Ga3AlAs4 (P3m1), (11-21) surface / r2SCAN+rVV10 (remark: may be polar) / specific surface energy 1.0 J/m2
Ti₅B₄C₃ (R3̄m) / DFT (r2SCAN) / density ρ 4.71 g/cm^3 / formation energy with respect to competing phases 17 meV per atom / atomisation energy per atom 6.95 eV/atom / Fermi-level density of states 0.13 per eV per atom
GdFeNi (Imma) / DFT (r2SCAN) / density ρ 9.26 g/cm^3 / formation energy with respect to competing phases 65 meV per atom / atomisation energy per atom 4.59 eV/atom / Fermi-level density of states 0.71 per eV per atom
VPS₃ (C2/m), temperature: 300 / r2SCAN+rVV10 (remark: without scattering by spins) / κL along the highest-κ direction at 300 K (r2SCAN, BTE) 29.26 W/(m K) / isotopically pure average lattice thermal conductivity at 300 K (r2SCAN, BTE) 19.80 W/(m K) / lattice thermal conductivity κa at 300 K from r2SCAN BTE calculations 29.26 W/(m K) / lattice thermal conductivity along the b axis at 300 K (BTE, r2SCAN) 27.22 W/(m K) / c-axis κ_lat at 300 K from first-principles Boltzmann transport (r²SCAN) 4.77 W/(m K)
TaTe₅ (Cmcm) / vdW-DF-cx / density ρ 7.61 g/cm^3 / formation energy with respect to competing phases 52 meV per atom / Fermi-level density of states 0.49 per eV per atom
CaTh₄P₅ (I4/m) / DFT (r2SCAN) / net magnetic moment μ 0.0 μ_B/atom
Cs₂ZnSnTe₄ (Fddd) / r2SCAN+rVV10 / density ρ 4.78 g/cm^3 / formation energy with respect to competing phases 34 meV per atom / atomisation energy per atom 2.86 eV/atom
BiMgCdAlTe2 (P63mc) / r2SCAN+rVV10 / V/N 33 A^3/atom
IrGe (Pnma) / DFT (r2SCAN) / net magnetic moment μ 0.0 μ_B/atom
ordered Ga₀.₅Al₀.₅I₂ (Pnna) / hybrid DFT (HSE06) / computed Eg^dir 3.96 eV
LaBiTc₂O₁₀ (P1) / DFT (r2SCAN) / computed Kane energy at the minimum direct band gap 0.17 eV
SrCu₃O₄ (Pm3̄n) / hybrid DFT (HSE06) / heat of formation -1.2 eV/atom
Cu3GeS4 (Pmn21), (120) surface / r2SCAN+rVV10 / specific surface energy 0.5 J/m2
WTe₂ (P6₃/mmc), temperature: 600, bands: hse06, carriers: holes, doping: 19 / strained cells' stresses (r2SCAN+rVV10) / input longitudinal modulus for the AMSET calculation 84 GPa
TlTe₂ (P3̄m1) / DFT (r2SCAN) / spin polarization of the current (negative for minority spin) 0.00 % / ωp,min over all directions 7.06 eV / maximum plasma frequency over all directions 7.56 eV / resistivity × mean free path (ρλ) 9.8 10⁻¹⁶ Ω m² / resistivity times electron mean free path along the axis where the product is smallest 9.2 10⁻¹⁶ Ω m² / ρλ along the worst axis 10.1 10⁻¹⁶ Ω m²
Sr₁₅LaBi₁₂Br₄ (Im3̄m) / DFT (r2SCAN) / ρ(300 K) 86 μΩ-cm